DFT results

orthorhombic CZSiS in Pmn2_1 was studied in r²SCAN, where its CB to CB+1 separation ΔE at the CBM k-point equals 0.48 eV, its minimum VB1–VB2 splitting over states near the VBM equals 0.11 eV, its mh* along the lightest direction equals 0.56 m0, its mh* along the heaviest direction equals 3.02 m0, its magnitude of the exchange splitting of the valence band edge equals 0.00 eV and its VB1–VB2 splitting at the VBM equals 0.16 eV.

wurtz-stannite Li2CdGeO4 was studied in r2SCAN+rVV10, where its CB to CB+1 separation ΔE at the CBM k-point equals 2.85 eV, its minimum VB1–VB2 splitting over states near the VBM equals 0.00 eV, its mh* along the lightest direction equals 1.21 m0, its mh* along the heaviest direction equals 11.73 m0, its magnitude of the exchange splitting of the valence band edge equals 0.00 eV and its VB1–VB2 splitting at the VBM equals 0.00 eV.

trigonal NaScP2S6 in P-31c was studied in r²SCAN, where its CB to CB+1 separation ΔE at the CBM k-point equals 0.06 eV, its minimum VB1–VB2 splitting over states near the VBM equals 0.00 eV, its mh* along the lightest direction equals 1.84 m0, its mh* along the heaviest direction equals 4.47 m0, its magnitude of the exchange splitting of the valence band edge equals 0.00 eV and its VB1–VB2 splitting at the VBM equals 0.10 eV.

Within r2SCAN+rVV10, calcia is found to have a CB to CB+1 separation ΔE at the CBM k-point of 4.76 eV, a minimum VB1–VB2 splitting over states near the VBM of 0.00 eV, a mh* along the lightest direction of 1.39 m0, a mh* along the heaviest direction of 1.39 m0, a magnitude of the exchange splitting of the valence band edge of 0.00 eV and a VB1–VB2 splitting at the VBM of 0.00 eV.

triclinic LiGaMo2O8 in P-1 was studied in r2SCAN+rVV10, where its CB to CB+1 separation ΔE at the CBM k-point equals 0.39 eV, its minimum VB1–VB2 splitting over states near the VBM equals 0.02 eV, its mh* along the lightest direction equals 7.45 m0, its mh* along the heaviest direction equals 20.35 m0, its magnitude of the exchange splitting of the valence band edge equals 0.00 eV and its VB1–VB2 splitting at the VBM equals 0.15 eV.

Within r²SCAN, beta-cuprous thiocyanate in P6_3mc is found to have a CB to CB+1 separation ΔE at the CBM k-point of 0.85 eV, a minimum VB1–VB2 splitting over states near the VBM of 0.00 eV, a mh* along the lightest direction of 0.78 m0, a mh* along the heaviest direction of 1.29 m0, a magnitude of the exchange splitting of the valence band edge of 0.00 eV and a VB1–VB2 splitting at the VBM of 0.00 eV.

Within r2SCAN+rVV10, rhombohedral strontium zirconium oxide in R3m is found to have a CB to CB+1 separation ΔE at the CBM k-point of 0.00 eV, a minimum VB1–VB2 splitting over states near the VBM of 0.02 eV, a mh* along the lightest direction of 1.95 m0, a mh* along the heaviest direction of 2.01 m0, a magnitude of the exchange splitting of the valence band edge of 0.00 eV and a VB1–VB2 splitting at the VBM of 0.05 eV.

Within r2SCAN+rVV10, rhombohedral NdCoH6 in R-3m is found to have a CB to CB+1 separation ΔE at the CBM k-point of 2.83 eV, a minimum VB1–VB2 splitting over states near the VBM of 0.00 eV, a mh* along the lightest direction of 6.88 m0, a mh* along the heaviest direction of 7.18 m0, a magnitude of the exchange splitting of the valence band edge of 0.00 eV and a VB1–VB2 splitting at the VBM of 0.37 eV.

tetragonal AgMg2AlS4 in I-42m was studied in r²SCAN, where its CB to CB+1 separation ΔE at the CBM k-point equals 0.47 eV, its minimum VB1–VB2 splitting over states near the VBM equals 0.43 eV, its mh* along the lightest direction equals 1.92 m0, its mh* along the heaviest direction equals 5.46 m0, its magnitude of the exchange splitting of the valence band edge equals 0.00 eV and its VB1–VB2 splitting at the VBM equals 0.73 eV.

orthorhombic GdBiS3 in Pnma was studied in r2SCAN+rVV10, where its CB to CB+1 separation ΔE at the CBM k-point equals 0.15 eV, its minimum VB1–VB2 splitting over states near the VBM equals 0.02 eV, its mh* along the lightest direction equals 0.53 m0, its mh* along the heaviest direction equals 5.56 m0, its magnitude of the exchange splitting of the valence band edge equals 0.00 eV and its VB1–VB2 splitting at the VBM equals 0.23 eV.

monoclinic YBi15O24 in Pm was studied in r²SCAN, where its CB to CB+1 separation ΔE at the CBM k-point equals 0.52 eV, its minimum VB1–VB2 splitting over states near the VBM equals 0.02 eV, its mh* along the lightest direction equals 3.24 m0, its mh* along the heaviest direction equals 5.63 m0, its magnitude of the exchange splitting of the valence band edge equals 0.00 eV and its VB1–VB2 splitting at the VBM equals 0.05 eV.

Within r²SCAN, orthorhombic Al4SiC4 in Pnma is found to have a CB to CB+1 separation ΔE at the CBM k-point of 0.00 eV, a minimum VB1–VB2 splitting over states near the VBM of 0.00 eV, a mh* along the lightest direction of 0.53 m0, a mh* along the heaviest direction of 16.33 m0, a magnitude of the exchange splitting of the valence band edge of 0.00 eV and a VB1–VB2 splitting at the VBM of 0.03 eV.

monoclinic Sr2Zn2As3 in C2/m was studied in r2SCAN+rVV10, where its CB to CB+1 separation ΔE at the CBM k-point equals 0.85 eV, its minimum VB1–VB2 splitting over states near the VBM equals 0.41 eV, its mh* along the lightest direction equals 0.19 m0, its mh* along the heaviest direction equals 5.33 m0, its magnitude of the exchange splitting of the valence band edge equals 0.00 eV and its VB1–VB2 splitting at the VBM equals 0.70 eV.

Within r²SCAN, AgAlS2 in P3m1 is found to have a CB to CB+1 separation ΔE at the CBM k-point of 3.04 eV, a minimum VB1–VB2 splitting over states near the VBM of 0.00 eV, a mh* along the lightest direction of 0.82 m0, a mh* along the heaviest direction of 1.25 m0, a magnitude of the exchange splitting of the valence band edge of 0.00 eV and a VB1–VB2 splitting at the VBM of 0.44 eV.

Within r²SCAN, monoclinic Ag2ZnSiO4 in Pc is found to have a CB to CB+1 separation ΔE at the CBM k-point of 3.45 eV, a minimum VB1–VB2 splitting over states near the VBM of 0.00 eV, a mh* along the lightest direction of 2.36 m0, a mh* along the heaviest direction of 12.6 m0, a magnitude of the exchange splitting of the valence band edge of 0.00 eV and a VB1–VB2 splitting at the VBM of 0.05 eV.

tetragonal Ba3TiO5 in I4/mcm was studied in r²SCAN, where its CB to CB+1 separation ΔE at the CBM k-point equals 0.50 eV, its minimum VB1–VB2 splitting over states near the VBM equals 0.00 eV, its mh* along the lightest direction equals 0.97 m0, its magnitude of the exchange splitting of the valence band edge equals 0.00 eV and its VB1–VB2 splitting at the VBM equals 0.00 eV.